Simulation summary

Task: estimate the optB88-vdW//rev-vdW-DF2 result for CH3CH(CH2)CH3 ligand dissociation on Al/Ru-terminated RuAl(110) (Al(CH3CH(CH2)CH3)F* → AlF* + CH3CH(CH2)CH3*) (remark: the same calculation in rev-vdW-DF2 missed its lab check).
Answer: activation barrier from the adsorbed reactant 0.05 eV

Q: What does RPBE//rev-vdW-DF2 give for the reaction Mo((CH3)3CN)2(N(CH3)2)2* → Mo((CH3)3CN)2(CH3NCH2)(N(CH3)2)* + H* on Mo(110) precovered with 24.0 B per nm² (A = 1.75 nm²) (remark: the search may have missed a lower arrangement of the layer)?
A: The activation barrier from the adsorbed reactant is 0.82 eV and the energy of the transition state relative to the gas-phase reactant is 0.21 eV.

Q: What does r²SCAN+rVV10//rev-vdW-DF2 give for CH3CCH3* → CH3CCH2* + H* on Al/Cu-terminated η2-CuAl(001) (axes b < c < a) (remark: the same calculation in rev-vdW-DF2 missed its lab check)?
A: The activation barrier from the adsorbed reactant is 1.06 eV.

Q: What does rev-vdW-DF2 give for the reaction Al(CH3)3Cl* → Al(CH3)2Cl* + CH3* on W(110) (remark: this method missed its lab check; a bond is so stretched that an adsorbate may be little more than its pieces)?
A: The activation barrier from the adsorbed reactant is 0.03 eV.

Task: estimate the RPBE//rev-vdW-DF2 result for the reaction SiH4* → SiH3* + H* on Si-terminated Mo3Si(110) precovered with 3.7 N(CH3)2 per nm² (1.35 nm² cell) (remark: the layer rearranges into a higher form than its reference, and a lower one may exist; the search may have missed a lower arrangement of the layer; the top lies below the separated reactants or products).
Answer: activation barrier from the adsorbed reactant 0.42 eV, reverse activation barrier from the separately adsorbed products -0.21 eV, energy of the transition state relative to the gas-phase reactant 0.07 eV and energy of the transition state less that on the clean surface, both relative to the gas 0.70 eV

Task: estimate the RPBE//rev-vdW-DF2 result for dissociation of adsorbed Si2H6 into 2 SiH3* on Co/Si-terminated CoSi(100) precovered with 3.4 CO nm⁻² (A = 1.17 nm²) (remark: it may split as it lands).
Answer: activation barrier from the adsorbed reactant 0.62 eV

Q: What does RPBE//rev-vdW-DF2 give for the reaction RuCp2* → Ru(cyclo[CCHCHCHCH])(Cp)* + H* on Ru(10-15) precovered with 8.9 NH per nm² (1.69 nm² cell) (remark: the reactant is unbound in this method, so this means little)?
A: The activation barrier from the adsorbed reactant is 0.96 eV.

Task: estimate the RPBE//rev-vdW-DF2 result for *HfHNF → *HfHN + *F on the Hf/N-terminated HfN(100) facet.
Answer: activation barrier from the adsorbed reactant 1.16 eV

Q: What does rev-vdW-DF2 give for Ta(CH3O)4(NH2)* → Ta(CH3O)4(NH)* + H* on the N-terminated ε-TaN(10-11) surface (remark: this method missed its lab check; a bond is so stretched that an adsorbate may be little more than its pieces)?
A: The activation barrier from the adsorbed reactant is 1.18 eV.

Task: estimate the optB88-vdW//rev-vdW-DF2 result for the reaction Cu(P(CH3)3)(Cp)* → Cu(cyclo[CCHCHCHCH])(P(CH3)3)* + H* on Al-terminated θ-CuAl2(001) precovered with 6.6 CH3 per nm² (A = 1.83 nm²) (remark: the same calculation in rev-vdW-DF2 missed its lab check on clean surfaces' barriers; the surface itself rearranges; the layer rearranges into a higher form than its reference, and a lower one may exist).
Answer: activation barrier from the adsorbed reactant 1.17 eV

Q: What does RPBE//rev-vdW-DF2 give for the reaction (EtCp)* → CH3CH2CCHCHCHCH* on Co/Si-terminated CoSi2(110)?
A: The activation barrier from the adsorbed reactant is 0.97 eV.

Q: What does optB88-vdW//rev-vdW-DF2 give for the reaction Mo((CH3)3CN)2(N(CH3)2)2* → Mo((CH3)3CN)(N(CH3)2)2* + (CH3)3CN* on Si-terminated tetragonal MoSi2(112) precovered with 19.4 Mo per nm² (1.65 nm² cell) (remark: the same calculation in rev-vdW-DF2 missed its lab check on clean surfaces' barriers; an adsorbed state may be short-lived; only an estimate, as no saddle converged)?
A: The activation barrier from the adsorbed reactant is 0.25 eV.